DFT results

VMn2Al3 (space group P4mm) by r²SCAN => mean Bader effective charge QB of V 0.46 e, mean Bader effective charge QB of Mn -0.72 e, mean Bader effective charge QB of Al 0.32 e
Ra2MgBi2 (space group No. 72) by r²SCAN+rVV10 => mean Bader effective charge QB of Ra 1.30 e, mean Bader effective charge QB of Mg 1.46 e, mean Bader effective charge QB of Bi -2.03 e
GdPdSb2 (space group P4/nmm) by r²SCAN => mean Bader effective charge QB of Gd 1.58 e, mean Bader effective charge QB of Pd -0.61 e, mean Bader effective charge QB of Sb -0.48 e
Y2Ru3PtSi4 (space group No. 115) by r²SCAN => mean Bader effective charge QB of Y 1.79 e, mean Bader effective charge QB of Ru -1.07 e, mean Bader effective charge QB of Pt -1.65 e, mean Bader effective charge QB of Si 0.32 e
La6Ir2Se3S (space group C2/m) by r²SCAN+rVV10 => mean Bader effective charge QB of La 1.58 e, mean Bader effective charge QB of Ir -1.94 e, mean Bader effective charge QB of Se -1.37 e, mean Bader effective charge QB of S -1.45 e
Bi3Ni18AsS16 (space group No. 139) by r²SCAN => mean Bader effective charge QB of Bi 0.84 e, mean Bader effective charge QB of Ni 0.45 e, mean Bader effective charge QB of As -0.20 e, mean Bader effective charge QB of S -0.65 e
ZrFe2Zn20 (space group No. 227) by r²SCAN => mean Bader effective charge QB of Zr 1.39 e, mean Bader effective charge QB of Fe -0.15 e, mean Bader effective charge QB of Zn -0.05 e
PtCu6Au5 (space group No. 71) by r²SCAN => mean Bader effective charge QB of Pt -0.48 e, mean Bader effective charge QB of Cu 0.36 e, mean Bader effective charge QB of Au -0.33 e
K3MoCl6 (space group No. 14) by r²SCAN+U+rVV10 => mean Bader effective charge QB of K 0.87 e, mean Bader effective charge QB of Mo 1.75 e, mean Bader effective charge QB of Cl -0.73 e
black dioptase (CuSiO3) by r²SCAN => mean Bader effective charge QB of Cu 1.22 e, mean Bader effective charge QB of Si 3.33 e, mean Bader effective charge QB of O -1.52 e
KIn5Br6 (space group No. 12) by r²SCAN+rVV10 => mean Bader effective charge QB of K 0.83 e, mean Bader effective charge QB of In 0.72 e, mean Bader effective charge QB of Br -0.74 e
Rb3Li2VF9 (space group C2/m) by r²SCAN+U => mean Bader effective charge QB of Rb 0.91 e, mean Bader effective charge QB of Li 0.92 e, mean Bader effective charge QB of V 2.42 e, mean Bader effective charge QB of F -0.78 e
Sr2ZrSe4 (space group No. 55) by r²SCAN+rVV10 => mean Bader effective charge QB of Sr 1.50 e, mean Bader effective charge QB of Zr 2.11 e, mean Bader effective charge QB of Se -1.28 e
La2AgZn3In4 (space group No. 115) by r²SCAN => mean Bader effective charge QB of La 1.48 e, mean Bader effective charge QB of Ag -0.62 e, mean Bader effective charge QB of Zn -0.37 e, mean Bader effective charge QB of In -0.31 e
ScRuCu2 (space group No. 123) by r²SCAN => mean Bader effective charge QB of Sc 1.52 e, mean Bader effective charge QB of Ru -0.80 e, mean Bader effective charge QB of Cu -0.36 e
YScBiSe (space group No. 160) by r²SCAN+rVV10 => mean Bader effective charge QB of Y 1.57 e, mean Bader effective charge QB of Sc 1.57 e, mean Bader effective charge QB of Bi -1.54 e, mean Bader effective charge QB of Se -1.60 e
Ba7In2Se6F8 (space group No. 12) by r²SCAN => mean Bader effective charge QB of Ba 1.62 e, mean Bader effective charge QB of In 1.08 e, mean Bader effective charge QB of Se -1.11 e, mean Bader effective charge QB of F -0.85 e
LaHfTa3O11 (space group No. 5) by r²SCAN => mean Bader effective charge QB of La 2.25 e, mean Bader effective charge QB of Hf 2.75 e, mean Bader effective charge QB of Ta 3.06 e, mean Bader effective charge QB of O -1.29 e
Ga3Al2 (space group No. 43) by r²SCAN => mean Bader effective charge QB of Ga -0.51 e, mean Bader effective charge QB of Al 0.76 e
Ba2GeO4 (space group P21/c) by r²SCAN => mean Bader effective charge QB of Ba 1.61 e, mean Bader effective charge QB of Ge 2.37 e, mean Bader effective charge QB of O -1.39 e
C11H12N4O8Zn2 (space group P-1) by r²SCAN+rVV10 => mean Bader effective charge QB of Zn 1.38 e, mean Bader effective charge QB of C 0.89 e, mean Bader effective charge QB of O -1.25 e, mean Bader effective charge QB of N -1.30 e, mean Bader effective charge QB of H 0.22 e
NiPd3Sb2 (space group No. 36) by r²SCAN => mean Bader effective charge QB of Ni -0.04 e, mean Bader effective charge QB of Pd -0.28 e, mean Bader effective charge QB of Sb 0.44 e
Li5Sr2Ag5 (space group Pmmm) by r²SCAN => mean Bader effective charge QB of Li 0.85 e, mean Bader effective charge QB of Sr 1.28 e, mean Bader effective charge QB of Ag -1.36 e
NbRh2Pt (space group No. 123) by r²SCAN => mean Bader effective charge QB of Nb 1.58 e, mean Bader effective charge QB of Rh -0.38 e, mean Bader effective charge QB of Pt -0.82 e